crystal  space group  system  theory  remark  result
InP(110) surface without adsorbates  -  reaction GaCH3(g) → GaCH3* (adsorption of a growth species), 1.47 nm² supercell  RPBE//r²SCAN+rVV10  not checked against measurements  energy change on adsorption ΔE -1.16 eV
wurtzite InN  P63mc  Ni on In's site, with the pure elements as reservoirs  rev-vdW-DF2 with HSE06 band edges  an unsure finite-size correction; not checked against measurements  midgap formation energy 2.19 eV; most stable charge state with the Fermi level at midgap 0.00 e
tungstenite (WS2)  P6_3/mmc, no. 194  Al dopant on a W site  r²SCAN+rVV10 with HSE06 band edges  a charge may not be stable; this method missed its lab check  lowest stable net charge -3 e
CH3CH(CH3)NCHCNC(CH2)CH2 + O → CH3CH(CH2)NCHCNC(CH2)CH2 + OH reaction with all species adsorbed on Ni(111)  -  -  r²SCAN+rVV10//rev-vdW-DF2  not checked against measurements; its magnetic state may differ from rev-vdW-DF2's  reaction energy E_rxn, non-interacting separate adsorbates 0.05 eV
amorphous In-Zn oxide (In:Zn = 1:5)  -  O atom (bonded to 4 Zn; 3.19 Å from the defect) at interstitial H (charge -1; as H on metal; nearest metals Zn at 1.7 Å, Zn at 1.9 Å, Zn at 2.3 Å, Zn at 2.6 Å and Zn at 3.1 Å)  HSE06 on r²SCAN geometries  such values missed their lab check; a learned potential made the glass; usually not the lowest form at this charge  C_Q (e²qQ/h) of ¹⁷O -2.05 MHz
amorphous In-Ga oxide (In:Ga = 3:1)  -  In atom (bonded to 5 O; to 6 O without the defect; 2.51 Å from the defect) at interstitial H (charge +1; as a hydroxyl; nearest metals Ga at 2.4 Å, In at 2.5 Å, Ga at 2.5 Å, In at 2.6 Å and In at 3.3 Å)  r2SCAN  such values missed their lab check, which had only other elements; a learned potential made the glass  ¹¹⁵In C_Q 168 MHz; EFG tensor asymmetry 0.71
bare W(110) surface  -  reaction MoOCl4 → MoOCl3* + Cl* at a full inhibitor layer of butanethiol (bound by BuSH → C4H9* + S* + ½ H2; 2.7 per nm²), surface cell area 1.48 nm²  rev-vdW-DF2//r²SCAN+rVV10  not checked against measurements; the inhibitors move aside, over an unknown barrier  ΔEr for forming the adsorbed products from the non-interacting reactants -2.82 eV
Mo(110), with half a layer of O in threefold hollows (2×1)  -  O atom (bonded to H and C; donating an H bond to O) of intact adsorbed EtCOOH, coverage 0.89 per nm²  PBEsol ΔSCF on r²SCAN+rVV10 geometries  its lab check passed, but had no case like this  O 1s core-level binding energy (CLBE, Fermi-level reference, aligned to one measured peak) 533.34 eV
V_O defect in amorphous Ga-Zn oxide, Ga/Zn = 1/2  -  number of atoms: 156, sample index: 7  HSE06  a learned potential made the glass; not checked against measurements; the RPA puts such levels lower in energy  CTL (+2/0) depth from the CBM, most stable site at each charge 0.04 eV
Si-N cleavage reaction in silicon nitride wet etching by aqueous OH⁻ (model cluster Si(NH2)2(OH)-NHSiH3)  -  1 further explicit water, etchant at 1 mol/L, associative path  DLPNO-CCSD(T)/CBS//B3LYP-D4 plus ωB97M-V/SMD solvation  this method missed its lab check; the change with temperature is unreliable; with so few waters the separated reactants lie too high, so the etchant seems too reactive; ωB97M-V's Si-N barriers are far below those from measured etch rates  log10 of the Eyring rate constant per bond (s⁻¹) at 80 °C and 1 M etchant 4.8
amorphous ternary oxide containing indium and gallium in a mole ratio of 2 to 1  -  In atom (neighbours O at 2.07, 2.14, 2.15 and 2.22 Å; nearest metal Ga at 3.05 Å; 2.13 Å from the defect) with the most spin in its sphere at an O vacancy (charge +1; the missing O was bonded to 4 In; nearest metals In at 2.1 Å, In at 2.2 Å, In at 2.4 Å, In at 2.5 Å and Ga at 3.4 Å)  r2SCAN  not checked against measurements; a learned potential made the glass; it may ionize in a larger cell; this method's Ga and In couplings were 30 to 70% too small in two measured radicals; the isotropic part lacks core polarization; this form is never the stable one in HSE06  A_iso(¹¹⁵In) 1479 MHz; principal hyperfine parameter Aii of ¹¹⁵In (smallest in magnitude) 1445 MHz; middle eigenvalue of the In-115 hyperfine matrix (ordered by magnitude) 1447 MHz; strongest principal hyperfine coupling to the indium-115 nucleus 1544 MHz
clean (100)-oriented TiN surface  -  inhibitor layer of butylamine (bound by BuNH2 → C4H10N* + ½ H2), surface cell area 1.78 nm²  r²SCAN+rVV10  this method missed its lab check on layers' densities and losses; its electronic state is in doubt  incremental reaction energy per molecule from 5.6 to 6.2 molecules per nm² 0.12 eV
non-crystalline SiO2 with 4.1 surface OH groups per square nanometer  -  reaction Ru(chd)(CO)3 → Ru(chd)(CO)2* + CO (Ru(chd)(CO)3 = tricarbonyl(1,3-cyclohexadiene)ruthenium), surface cell area 1.45 nm²  r²SCAN+rVV10  one patch of a glass that a learned potential made; the slab has a lower form  Ru–O separation at the saddle point for the bond that forms 2.70 Å; dTS(Ru–C) of the bond cleaved in the reaction 3.04 Å; minimum possible magnitude of the transition state's imaginary frequency 57 1/cm; zero-point energy correction to the transition-state energy relative to the separated reactants -0.04 eV
Gd,Ti-codoped polar orthorhombic (Pca2_1) ZrO2 with Gd on 12.5% and Ti on 6.25% of the cation sites and compensating vacancies on 3.12% of the O sites  -  fully relaxed, single Zr26Gd4Ti2O62 SQS  LDA  not checked against measurements; the polar phase is strongly distorted  lattice parameter a 5.178 Å; lattice constant b 5.069 Å; lattice constant c 5.068 Å
gaseous GaCl2(OSiH3)  -  name: dichloro(siloxo)gallium  PBE0-D3(BJ)//ωB97X-D3(BJ)  not checked against measurements  first vertical ionization energy 11.00 eV; adiabatic IE 10.06 eV; electron affinity at the fixed neutral geometry 0.46 eV; EA_ad 1.82 eV; anion vertical detachment energy 3.22 eV
HF-adsorbed MgO(100) (surface density 0.7 HF nm⁻², no preadsorbed species)  -  1.41 nm² supercell  r²SCAN+rVV10  from a provisional projection  initial-state average ICOHP of the back bonds to O left unbroken, for surface Mg that gains 1 added F neighbors -1.37 eV; final-state average ICOHP of the unbroken back bonds to O of surface Mg atoms having 1 added F neighbours -1.16 eV
Ir(acac)3 adsorbed on bare Ir(111)  -  coverage 0.63 per nm², intact  rev-vdW-DF2  the same calculation in r2SCAN+rVV10 missed its lab check  adsorption energy E_ads (negative = exothermic) -1.84 eV
gaseous NbO(NH2)3  -  name: triamidooxoniobium  ωB97M-V//ωB97X-D3(BJ)  -  Nb 4d weight in the excess-electron MO of the relaxed anion 75 %; H 1s weight in the excess-electron MO of the relaxed anion 7 %; Nb 5s weight in the excess-electron MO of the relaxed anion 6 %; proportion of the added electron's orbital lying outside the occupied shells of the free atoms at the optimized anion geometry 4 %; r_rms of the extra electron's orbital in the relaxed anion 1.6 Å
gaseous AlMe2(OSiMe3)  -  name: dimethyl(trimethylsiloxo)aluminium  binary-encounter-Bethe (BEB) theory on Hartree-Fock orbitals with an ωB97M-V threshold  not checked against measurements  total EI cross section (10 eV) 0.0541 Å²; total EI cross section (12 eV) 0.503 Å²; total EI cross section (15 eV) 2.07 Å²; total EI cross section (20 eV) 7.29 Å²; total EI cross section (30 eV) 14.6 Å²; total EI cross section (50 eV) 20.5 Å²
Ge  -  Te on a lattice site  r²SCAN with HSE06 band edges  an unsure finite-size correction; this method missed its lab check on levels  zero-phonon transition energy for hole capture by the q = +1 defect 0.43 eV; reorganisation energy λ for hole capture by a centre of charge +1 0.13 eV; average vibrational quantum for hole capture by a center of charge +1 26 meV; lower bound on the HR factor for hole capture at charge +1 5.1; crossing-point barrier for nonradiative multiphonon hole capture by the center in charge state +1 0.17 eV; emission FWHM at 300 K for hole capture in charge state +1 0.20 eV
(010) surface of β-Ga2O3, hydroxylated with 5.8 terminal and 5.8 bridging OH groups per nm², following adsorption of 0.7 HF per nm²  -  1.37 nm² supercell  rev-vdW-DF2//r²SCAN+rVV10  -  vacuum potential energy step change from the unmodified surface, relative to the deep-slab potential 0.23 eV
interstitial O2 in amorphous In-Zn-O (In:Zn = 1:2)  -  averaged over sites neighbouring voids  HSE06 (relaxed in HSE06)  a learned potential made the glass; not checked against measurements, and a related check on crystals missed  effective correlation energy U 0.40 eV
amorphous InGaZnO4 quenched at 270 K/ps  -  Ga atom (bonded to 4 O; to 5 O without the defect; 2.34 Å from the defect) at an O vacancy (charge 0; the missing O was bonded to 1 In, 2 Ga and 1 Zn; nearest metals In at 1.2 Å, Ga at 1.7 Å, Ga at 2.3 Å, Zn at 2.6 Å and In at 3.6 Å)  r2SCAN  not checked against measurements; a learned potential made the glass; with the core hole its sign may differ  initial-state gallium 1s core-electron binding energy minus its mean value in the film without defects 0.41 eV; initial-state contribution to the Ga 1s binding energy shift, referenced to the same atom with no defect present 0.51 eV
Ru(acac)3 adsorbed on hydroxylated α-Al2O3(0001), with 15.3 bridging OH per nm²  -  coverage 0.73 per nm², intact  r²SCAN+rVV10  -  sum of the net atomic Bader charges over the adsorbate 0.01 e; E_vac(after adsorption) − E_vac(before adsorption) -0.41 eV; adsorbate magnetic moment, Hirshfeld spin analysis, magnitude 0.99 μ_B